Mg2VO4 [Fd-3m], In substituting for Mg, 1 in 8; GGA-PBEsol; substitution energy 3.9 eV
Zr3Au2Al [Fd-3m], Ti-on-Zr substitution, site fraction 1/12; DFT-LDA (remark: doubtful: it includes the strain energy of another functional's geometry); substitution energy 0.4 eV
Bi4Sb2Se4Te5 [P1], P-on-Sb substitution (next to 4 Se and 2 Te), site fraction 1/4; r2SCAN+D3(BJ); substitution energy 0.9 eV
L12-ordered Au3Cu, Rh-on-Au substitution, site fraction 1/24; optB86b-vdW (remark: doubtful: it includes the strain energy of another functional's geometry); substitution energy 0.1 eV
GeTiTe3, P-on-Te substitution in a sheet, site fraction 1/24; r²SCAN (remark: doubtful: the cells may be in different spin or electronic states, so their differences needn't come from the stated change); substitution energy 0.6 eV
ZnGa2SSe3 [P1], Hg substituting for Zn, 1 in 5; GGA-PBEsol; substitution energy 1.0 eV
IrCu2 [P-3m1], Pd-on-Cu substitution, site fraction 1/18; SevenNet-0 (machine-learned potential); substitution energy -0.2 eV
CdAs2 [I4_122], Pb-on-As substitution, site fraction 1/16; DFT-LDA (remark: doubtful: it includes the strain energy of another functional's geometry); substitution energy 1.2 eV
InAl3AsSb3 [Amm2], Ga substituting for Al (next to 1 As and 3 Sb), 1 in 12; r²SCAN; substitution energy 0.2 eV
Ga7AlTe2Se6 [P3m1], Cd substituting for Ga (site 3 of 7), 1 in 28; r2SCAN+D3(BJ); substitution energy 1.0 eV
Mg5Si3 [Fmmm], As-on-Si substitution (5-fold site), site fraction 1/12; vdW-DF3-opt2 (remark: doubtful: it includes the strain energy of another functional's geometry); substitution energy -0.8 eV
Y2Rh3Au [R-3m], Ni-on-Au substitution, site fraction 1/4; GGA-PBEsol; substitution energy 0.1 eV
Ti6Ru5Ir [Immm], Sc substituting for Ti (next to 2 Ir and 6 Ru), 1 in 12; HSE; substitution energy 0.0 eV
Ba5Pd2Sn [Fmmm], Sr substituting for Ba (site 3 of 3), 1 in 20; PET-OMat-S (machine-learned potential); substitution energy -0.1 eV
half-Heusler HfIrSb, Y-on-Hf substitution, site fraction 1/16; GGA-PBEsol; substitution energy 0.2 eV
SrV3O7 [Pmmn], Fe-on-vanadium substitution (10-fold site), site fraction 1/12; r²SCAN; substitution energy 4.0 eV
Ni3InN [Pm-3m], Al substituting for In, 1 in 8; PET-OMat-S (machine-learned potential); substitution energy -0.7 eV
Ti2HfCN2 [P-3m1], P-on-N substitution (site 3 of 3), site fraction 1/16; r²SCAN; substitution energy 4.3 eV
ordered Sc0.5Al0.5N [Pm], Ge-on-Al substitution (site 3 of 4), site fraction 1/8; DFT-LDA (remark: doubtful: it includes the strain energy of another functional's geometry); substitution energy 3.7 eV
Cr3Si-type Nb3Pt, Ru-on-Nb substitution, site fraction 1/24; r2SCAN+SOC (remark: doubtful: it includes the strain energy of another functional's geometry); substitution energy 0.1 eV
MoCoGa [F-43m], W-on-Mo substitution, site fraction 1/8; GGA-PBEsol; substitution energy 0.2 eV
PbCd3Se2Te2 [Cm], As-on-Te substitution (next to 4 Cd), site fraction 1/8; rev-vdW-DF2 (remark: doubtful: it includes the strain energy of another functional's geometry); substitution energy 1.4 eV
TaSn4S7Se3 [P3m1], In-on-Sn substitution (site 3 of 4), site fraction 1/12; PET-MAD-S 1.6 (machine-learned potential) (remark: doubtful: it includes the strain energy of another functional's geometry); substitution energy 0.3 eV
Sc2PBi [R-3m], Zr substituting for Sc, 1 in 14; r2SCAN+SOC; substitution energy 0.5 eV
Ag2Al2Se3Te [C2], S substituting for Te, 1 in 4; r²SCAN; substitution energy -0.9 eV
Y4GaAsS2 [P2/m], Cl-on-S substitution (site 2 of 2), site fraction 1/8; GGA-PBEsol; substitution energy 1.2 eV
SrAu2Ga [P63/mmc], Cd substituting for Au, 1 in 16; r2SCAN+SOC (remark: doubtful: it includes the strain energy of another functional's geometry); substitution energy 0.6 eV
FeV2O4 [Fd-3m], Mn substituting for V, 1 in 8; GGA-PBEsol; substitution energy 1.4 eV
GeSb3Se6 [P1], In-on-Sb substitution (site 2 of 3), site fraction 1/9; r2SCAN+D3(BJ) (remark: doubtful: the cells may differ in a second way, such as a distortion that only some of them made, so their differences needn't come from the stated change); substitution energy -0.7 eV
In3SeF7, O substituting for F (site 1 of 3) in a sheet, 1 in 21; GGA-PBEsol; substitution energy 2.9 eV
CoPt3Ni2Si6 [P4mm], Fe-on-Ni substitution (site 1 of 2), site fraction 1/8; GGA-PBEsol; substitution energy 0.0 eV
In2Au2Sn3 [I4mm], Hg-on-In substitution (12-fold site), site fraction 1/10; optB88-vdW (remark: doubtful: it includes the strain energy of another functional's geometry); substitution energy 0.1 eV